compound  system  functional  remark  result
amorphous ZrO2 film on amorphous Al2O3  O atom (bonded to 2 Al at 1.84 to 1.92 Å and 1 Zr at 2.10 Å; 2.2 Å from the defect's centre; 0.4 Å into the amorphous Al2O3 from the interface) at an O vacancy (charge +2; 0.6 Å into the amorphous ZrO2 from the interface) in a stack  PBEsol ΔSCF on HSE06 geometries  atoms' shifts narrowly missed their lab check; one small model of the interface; includes a wider rearrangement of the stack  EB(O 1s, with defect) − EB(O 1s, same atom without defect) 1.12 eV; initial-state term of ΔEB(O 1s) relative to the same atom in the defect-free model 1.16 eV; final-state contribution to the O 1s core-level shift relative to the same atom without the defect -0.04 eV
MIM structure with a monoclinic HfO2(010) dielectric, TiN(001) electrodes and 3.7 × 10¹⁴ cm⁻² of excess O  O atom (bonded to 3 Hf at 2.00 to 2.13 Å; 2.8 Å from the defect's centre; 4.2 Å into the monoclinic HfO2(010) from the electrode's outer plane) at F on O's site (2.0 Å into the monoclinic HfO2(010) from the electrode's outer plane) in a stack  r2SCAN ΔSCF  atoms' shifts narrowly missed their lab check; one small model of the interface  EB(O 1s, with defect) − EB(O 1s, same atom without defect) 0.20 eV
bare RuAl(110)  O atom (bonded to N, and to Ru of the surface) of intact adsorbed Co(CO)3(NO), coverage 1.00 per nm²  r2SCAN ΔSCF on r2SCAN+rVV10 geometries  not checked against measurements; at best metastable, as a reacted form is lower  BE(O 1s) + Φ(adsorbate-free surface) − BE(O 1s, O bonded to N in Co(CO)3(NO) gas) -4.68 eV; O 1s XPS shift due to initial-state effects, relative to N-bound O in Co(CO)3(NO) vapor, after adding the work function of the surface without adsorbate -1.73 eV; final-state relaxation contribution to the O 1s chemical shift from oxygen bonded to nitrogen in the free Co(CO)3(NO) molecule, vacuum-referenced by adding the adsorbate-free surface's work function -2.95 eV
amorphous Al2O3 between Mo(110) electrodes with 6.2 more O per nm²  added O atom (bonded to 3 Al at 1.75 to 1.91 Å; 3.5 Å into the amorphous Al2O3 from the electrode's outer plane) at interstitial O (3.5 Å into the amorphous Al2O3 from the electrode's outer plane) in a stack  LAK ΔSCF on r2SCAN geometries  atoms' shifts narrowly missed their lab check; one small model of the interface; the stack has a lower, rebuilt form; includes a wider rearrangement of the stack; the shift's zero is unsure by a few tenths of an eV  O 1s core-level shift (CLS) referenced to the average binding energy 3 to 5.5 Å from the metal in amorphous Al2O3 with the defect absent -0.29 eV
non-crystalline In–Ga–Zn oxide with [In]:[Ga]:[Zn] = 3:1:2  O atom (of a hydroxyl; neighbours In at 2.16 Å (which has 6 O), In at 2.17 Å (6 O), Zn at 2.25 Å (5 O); H at 0.981 Å; 0.98 Å from the defect) at interstitial H (charge -1; as a hydroxyl; nearest metals Zn at 2.2 Å, In at 2.5 Å, In at 2.7 Å, Ga at 3.3 Å and Ga at 3.3 Å)  LAK ΔSCF on r2SCAN geometries  a learned potential made the glass; the structure isn't a minimum in HSE06; it may ionize in a larger cell; metals trap two of the electrons, and in HSE06 such forms are almost never as stable as charge +1; includes a lasting rearrangement of the glass; without the cell's charged background, about 0.2 eV higher per unit of positive charge  ΔBE(O 1s) relative to the O mean in the defect-free film 1.77 eV
A-type La2O3  H interstitial complexed with interstitial O (H_i–O_i), charge +1, on the O site with 6 La at 2.73 Å, atom: O with 1 O at 1.47 Å and 4 La at 2.46 to 3.13 Å, bonded to the defect's own O  HSE06 ΔSCF on r2SCAN geometries  such values missed their lab check  oxygen 1s core-electron binding energy minus its value at the same site in the defect-free lattice 3.17 eV; O 1s core-level shift with respect to the site-averaged pristine bulk value 2.91 eV
non-crystalline In–Ga–Zn oxide with [In]:[Ga]:[Zn] = 1:4:1  O atom (neighbours Ga at 1.81 Å (which has 4 O), Ga at 1.84 Å (4 O), Ga at 2.01 Å (5 O); 2.26 Å from the defect) at an O vacancy holding one H (charge +1; as H on metal; the missing O was bonded to 3 Ga; nearest metals Ga at 1.8 Å, Ga at 2.0 Å, Ga at 2.1 Å, Ga at 2.8 Å and Ga at 3.4 Å)  HSE06 ΔSCF on r2SCAN geometries  not checked against measurements; a learned potential made the glass; without the cell's charged background, about 0.2 eV higher per unit of positive charge  ΔBE(O 1s) relative to the O mean in the defect-free film 0.54 eV
bare (110) face of NiAl  O atom (bonded to Mo, and to Al of the surface; one of 2 alike) of intact adsorbed MoO2Cl2, areal coverage of 1.08 per square nanometer  RPBE ΔSCF on r2SCAN+rVV10 geometries  not checked against measurements  BE(O 1s) + Φ(adsorbate-free surface) − BE(O 1s, O bonded to Mo in MoO2Cl2 gas) -3.66 eV